[RPBE//r2SCAN+rVV10] H/Co(0001) (θ = 1 ML, fcc hollows), aniline adsorbed, 0.84 nm² periodic slab model (remark: not checked against measurements): molecular adsorption energy (negative if bound) = 0.37 eV
[r2SCAN] amorphous InGaZnO4 (cooled at 270 K/ps), In atom (bonded to 5 O; to 6 O without the defect; 2.26 Å from the defect) at an O vacancy (charge 0; the missing O was bonded to 2 In, 1 Ga and 1 Zn; nearest metals Ga at 1.6 Å, In at 1.9 Å, Zn at 2.0 Å, In at 2.3 Å and In at 3.6 Å) (remark: such values missed their lab check, which had only other elements; a learned potential made the glass): quadrupole coupling C_Q of ¹¹⁵In = 222 MHz, field-gradient asymmetry η = 0.39
[LAK + Landauer transport] the C54 TiSi2(001) / about 5 Å of melt-quenched TaN / C54 TiSi2(001) junction, the lowest in energy of 3 small samples, listed from the bottom up, close-packed rows parallel, with a the shortest axis and c the longest (remark: the same calculation in r2SCAN missed its lab check on sharp joins of pure metals; a learned potential made the glass; the film is partly ordered; the film has reacted with the leads): specific resistance = 4.31 fΩ m², mean electron reflection probability = 70.0 %, Landauer conductance per area = 0.1624 ×10¹⁵ S/m²
[vdW-DF2] tBuNH2 adsorbed on Ru(0001), with a quarter layer of O in hcp hollows (2×2), 0.99 intact molecules per nm²: shortest bond from adsorbate N to surface Ru = 2.38 Å
[rev-vdW-DF2] Al(N(CH3)2)2Cp adsorbate on the (110) face of RhAl terminated by aluminum and rhodium (remark: this method missed its lab check; some starts fell apart, so it may be short-lived): formation energy (against Al(N(CH3)2)2Cp(g)) = -2.91 eV, formation energy (against Al(s), CH4(g), NH3(g) and H2(g)) = 6.32 eV
[B2GP-PLYP-D3(BJ)//ωB97X-D3(BJ)] ZrO⁻ formation by electron attachment to gas-phase ZrOI with loss of a neutral iodine atom (remark: not checked against measurements): thermochemical threshold energy at 0 K = 2.44 eV
[HSE06 on r2SCAN geometries] a-InZnO (In:Zn = 1:3), H atom (neighbours Zn at 1.76 Å (which has 4 O), Zn at 1.80 Å (4 O); nearest O at 2.29 and 2.41 Å) with the most spin in its sphere at interstitial H (charge 0; as H on metal; nearest metals Zn at 1.8 Å, Zn at 1.8 Å, Zn at 2.4 Å, Zn at 3.0 Å and Zn at 3.1 Å) (remark: a learned potential made the glass; the structure isn't a minimum in HSE06; this form is never the stable one in HSE06): isotropic ¹H hyperfine coupling = 808 MHz, principal ¹H hyperfine value (smallest in size) = 804 MHz, principal ¹H hyperfine value (middle in size) = 807 MHz, principal ¹H hyperfine value (largest in size) = 813 MHz
[PBEsol on rescaled r2SCAN geometries] elemental silicon (Fd-3m), decohesion at a (111) layer of germanium atoms substituting for silicon, Γ_Ge = 1.95 nm⁻² (1 per 4 primitive 2D cells), cell charge q = 0, cleaved between atomic planes spaced by 2.36 Å (remark: not checked against measurements; may depend on the slab's thickness; less certain, as the guest may lift the face's reconstruction): change in the relaxed work of separation per Ge atom (its segregation energy from the crystal to the new surface, negative if it embrittles) = -0.24 eV, relative change in the relaxed work of separation (from the pure crystal's) = -2.7 %, relaxed work of separation (both faces together) = 2.76 J/m²
[one-shot HSE06 on r2SCAN+rVV10 orbitals and geometries] a free-standing (100) film of 6 cation layers cut from antipolar orthorhombic (Pbca) HfO2, indexed on a 10.0 × 5.2 × 5.0 Å cell, with 2 HF taken up on each face per 26 Å² cell (remark: not checked against measurements): surface energy (mean of both faces, relative to the crystal and free HF at 0 K) = -0.81 J/m², energy relative to the bulk monoclinic (P21/c) phase and free HF at 0 K = -164.4 meV per cation, energy of the crystal that it was cut from relative to the bulk monoclinic (P21/c) phase = 56.9 meV per cation, energy change from the bare film (per HF taken up, negative if favorable) = -2.270 eV
[r2SCAN+rVV10//rev-vdW-DF2] adsorbed CCHCHC(C)CHC on Ir(111) (remark: the same calculation in rev-vdW-DF2 missed its lab check): formation energy (against CH4(g) and H2(g)) = 7.87 eV
[HSE06 on r2SCAN geometries] a-InGaZnO (In:Ga:Zn = 2:2:1), O atom (bonded to 2 In and 2 Zn; 3.15 Å from the defect) at interstitial H (charge -1; as a hydroxyl; nearest metals Zn at 2.5 Å, In at 2.6 Å, In at 2.6 Å, Zn at 2.9 Å and Ga at 3.0 Å) (remark: such values missed their lab check; a learned potential made the glass; metals trap two of the electrons, and in HSE06 such forms are almost never as stable as charge +1; includes a lasting rearrangement of the glass): quadrupole coupling C_Q of ¹⁷O = 3.23 MHz
[HISS] regular Si-Si bond with added F near the interface of nitrided SiO2 on Si(001), z = 1.2 Å into Si, with z = 0 at interface 1 (remark: one site in one model; the same calculation in HSE06 missed its lab check): transition level above valence band of Si (+1/-1) = 1.15 eV